The band of the bend of OH bonded to Si (mixed with the Si-O stretch of OH bonded to Si; motion of the slab's own bonds; the higher in wavenumber of 2 such; one mode per cell) at the reacting site before the step O-HfCl3* + Me2NNH2 → O-HfCl2(NHNMe2)* + HCl (earlier: HfCl4 binds at O-H and loses Cl as HCl) on α-cristobalite SiO$_2$(101) with a single-silanol density of 4.9 nm⁻² (1.6 nm² cell) was studied in rev-vdW-DF2 (remark: not checked against measurements), where its infrared intensity (per cell, field normal to the surface) equals 1.4 km/mol.